DFT results

1. fcc nickel, substitutional Co (CoNi): DFT-PBEsol local moment of the impurity atom 1.7 Bohr magnetons, ΔM_tot (defective minus pristine cell) 1.1 Bohr magnetons
2. fcc elemental silver, substitutional Fe (FeAg): DFT-PBEsol local moment of the impurity atom 3.0 Bohr magnetons, ΔM_tot (defective minus pristine cell) 2.9 Bohr magnetons
3. face-centered cubic iridium, substitutional Cr (CrIr): DFT-PBEsol local moment of the impurity atom 0.0 Bohr magnetons, ΔM_tot (defective minus pristine cell) 0.0 Bohr magnetons
4. α-cobalt metal, substitutional P (PCo): DFT-PBEsol local moment of the impurity atom -0.1 Bohr magnetons, ΔM_tot (defective minus pristine cell) -3.2 Bohr magnetons
5. face-centered cubic gold, Mn-vacancy complex (MnAu–VAu), lowest-energy state along the hop path: DFT-PBEsol local moment of the impurity atom 4.0 Bohr magnetons, ΔM_tot (defective minus pristine cell) 4.7 Bohr magnetons
6. MnP-type nickel monosilicide in Pnma, Mn–vacancy complex (MnNi–VNi), lowest-energy state along the hop path: DFT-PBEsol (remark: not checked against measurements) local moment of the impurity atom 0.8 Bohr magnetons, ΔM_tot (defective minus pristine cell) 0.8 Bohr magnetons
7. bcc elemental iron in Im3̄m, substitutional Sb (SbFe): RPBE local moment of the impurity atom 0.0 Bohr magnetons, ΔM_tot (defective minus pristine cell) -1.6 Bohr magnetons
8. hcp Ru in P63/mmc, Mn on Ru's site next to a vacancy of Ru, in the lowest form on its migration path: DFT-PBEsol local moment of the impurity atom 1.7 Bohr magnetons, ΔM_tot (defective minus pristine cell) 1.4 Bohr magnetons